DFT results

PBEsol predicts that SiC: 4H-SiC with 2 Al, 1 C and 1 N added, and 2 Si removed, in charge state −2, structure 42d2e0 has an energy difference ΔE with respect to the starting configuration of -0.77 eV. PBEsol predicts that Si: silicon with 4 H added, structure 2704d3 has an energy difference ΔE with respect to the starting configuration of -2.73 eV. PBEsol gives HfO2: polar orthorhombic HfO2 with 1 C and 3 Si added, and 3 Hf removed, structure d668aa an energy difference ΔE with respect to the starting configuration of -0.01 eV. PBEsol gives SiO2: α-quartz with 1 B, 2 O and 1 H added, structure eedd89 an energy difference ΔE with respect to the starting configuration of -13.10 eV. PBEsol predicts that GaN: GaN with 1 C, 1 Mg and 1 H added, and 1 Ga and 2 N removed, structure 9ba605 has an energy difference ΔE with respect to the starting configuration of -1.60 eV.